Crystal; Space group; Case; experiment; Method; Remark; IP [eV]
TiO2; -; film with its surfaces parallel to the (001) planes, approx. thickness 14 Å, Se instead of the outermost O; -; PBEsol; -; 6.66
SnCdSSe; #160; 2D slab, 2 ML; -; rev-vdW-DF2; doubtful; 5.22
LiBiCl4; #12; 2D slab, 2 ML; -; PBE+D3(BJ); -; 7.46
InSb; -; film with its surfaces parallel to the (110) planes, approx. thickness 9 Å, As instead of the outermost Sb; -; PBEsol+D3(BJ); -; 4.72
InGaNAs(11-20) surface; #160; 7.6 Å thick; -; LDA; -; 5.18
Sr2TiSnO6; P4/mbm; (100) surface, 8.5 Å film; -; optB88-vdW; -; 6.12
Ti2N2O(010) surface; #36; 9.0 Å thick; -; PBEsol; -; 4.70
SiGe(11-20) surface; #156; H-terminated 6.0 Å slab; -; PBE; -; 4.76
β-TaNO(001) surface; -; 7.7 Å thick; -; HSE06@PBE; -; 7.55
W3S3TeSe2; Cm; sheet, 1 layer; -; r2SCAN+D3(BJ); doubtful; 5.99
GaAl4P5(100) surface; #44; 3.9 Å thick; -; LDA; -; 6.13
CdHgTe2; P3m1; (11-20) surface, 6.9 Å film; -; LDA; -; 5.51
AgInS2(010) surface; #33; 8.2 Å thick; -; SCAN; -; 6.10
Si3Ge2Sn; Imm2; (010) surface, 6.0 Å film, hydrogen-capped; -; PBEsol; -; 4.51
ScBS3(100) surface; #119; 6.8 Å thick; -; PBEsol; -; 6.15
Mg3ZnCd2Te6(010) surface; #8; 6.8 Å thick; -; r2SCAN; -; 5.65
altaite (PbTe); -; (001) surface plane, 16.4 Å thick; PbTe (Fm-3m): ionisation energy = 5 eV (photoemission threshold); LDA; -; 4.93
LiSbSe2(010) surface; #11; 8.6 Å thick; -; HSE06@PBE; -; 5.39
AlAs; Pa-3; (001) surface, 3.5 Å film; AlAs (F-43m): ionisation energy = 6 eV; LDA; -; 5.81
cubic Ag2O(111) surface; -; 10.9 Å thick; -; HSEsol; -; 5.81
Cu2GeSe3(010) surface; #9; 17.9 Å thick; -; PBE; -; 4.78
AlBN2(11-20) surface; #160; 7.1 Å thick; -; PBEsol; -; 4.85
MoSTe; Cm; sheet, 2 layers; -; LDA; -; 5.08
InGaS3(010) surface; #8; 3.8 Å thick; -; PBE; -; 6.20
wurtzite ZnS(10-10) surface; -; 13.1 Å thick; ZnS (phase not stated): ionisation energy = 7.5 eV; PBE+D3(BJ); -; 5.95
In4AlP3As2; R3m; (11-20) surface, 8.4 Å film; -; PBE; -; 5.20
Sc2CSe(11-20) surface; #160; 11.4 Å thick; -; PBE; -; 3.49
SnSi5(11-20) surface; #156; H-terminated 5.9 Å slab; -; HSEsol; -; 5.28
Ge2BiSbTe5(010) surface; #8; 6.1 Å thick; -; LDA; -; 4.68
poitevinite (H2CuSO5); -; 2D slab, 1-layer-thick film; -; LDA+U; -; 7.64
HfTiO4(100) surface; #119; 3.9 Å thick; -; PBE; -; 7.21
alpha-quartz SiO2; P3221; (0001) surface, 7.3 Å film; SiO2 (amorphous): ionisation energy = 9.4 eV; HSE06; -; 9.69